Simulation summary

With HSE06, we obtain for In₃Ga₂As₅ [I-4m2] a theoretical energy gap of 0.58 eV.